DFT results

Task: estimate the transition-state theory on r2SCAN+rVV10 (no better than guessing on published processes) result for the initial uptake of bis(ethylcyclopentadienyl)ruthenium after the inhibitor (dimethylamino)dimethyl(3,3,3-trifluoropropyl)silane (100 Pa; a layer with a one-molecule gap in each cell wherever it stays, which leaves SiOCH with none) on bare Cu(111) versus methylated amorphous SiO₂ (a model of SiOCH), with 2.8 Si-CH₃ and 1.4 OH per nm² (precursor partial pressure 10 Pa) (remark: this method missed its lab check on sticking probabilities; first steps on ideal surfaces, not a film's selectivity; one patch of a glass that a learned potential made; the limits are for a further step that takes 1 s or no time; the slab may have a lower form; this approach missed its lab check on selectivity; uptake on Cu(111) may be too high; uptake on SiOCH may be too high).
Answer: log10 uptake-rate ratio, Cu(111) over SiOCH, at 150 °C (lower bound) 16.4 and log10(uptake rate on Cu(111) / uptake rate on SiOCH) at 150 °C, upper limit 22.8